Compound	Symmetry	System	measured	Method	Remark	Result
tetragonal ordered Hf0.5Zr0.5Ge0.5Si0.5O4	I-4, tetragonal	uniaxial [001] strain of -2.4%	-	DFT-PBE	-	volume 10 Å³/atom
orthorhombic ferrous selenide	Cmme, orthorhombic	uniaxial [010] strain of +3%, laterally clamped	-	rev-vdW-DF2	-	mean distance to the nearest neighbour 2.338 Å; shortest distance from Fe to its first shell of neighbours 2.338 Å; longest distance from Fe to its first shell of neighbours 2.667 Å
monoclinic Al2PCl2Br	P2/m, monoclinic	+1.5% [001]/[010] shear strain	-	PBE+D3(BJ)	doubtful: the cell may not be fully relaxed	static dielectric constant 6
orthorhombic Ti2N2O	Cmc21, orthorhombic	-	-	DFT-PBEsol	-	longest distance from O to its first shell of neighbours 1.810 Å
HfSnMoS6	-	sheet	-	DFT-PBE	-	ionization energy 5.8 eV
monoclinic Al3B5As8	Cm, monoclinic	+2% (010) biaxial strain	-	DFT (LDA)	-	volume 17 Å³/atom
rhombohedral TiTaC	R3m, rhombohedral	-	-	RPBE	-	volume 14 Å³/atom
tetragonal MnTaNbO6	P42nm, tetragonal	-	-	PET-OMat-S (machine-learned potential)	-	volume 12 Å³/atom
KNiW2O8	P-3m1	-	-	PBE+U	-	largest spin moment on one atom 1.750 μB
trigonal ordered Cd0.5Zn0.5Te	P3m1, trigonal	under 6 GPa pressure	-	PET-OMat-S+D3(BJ) (machine-learned potential)	without LO-TO splitting	highest zone-center phonon frequency 213 cm-1
CoPdNi2	Pmm2	+2.4% biaxial strain in the (010) plane, other dimensions held	-	DFT-PBEsol	doubtful	energy relative to the unstrained cell 18.68 meV/atom
Sb2S3	R-3m	-	Sb2S3 (Pnma): smallest direct gap 1.72 eV (single crystal, optical absorption)	LDA (VWN)	doubtful: the gap is so narrow that the bands may be crossed or inverted	computed smallest direct gap 0.141 eV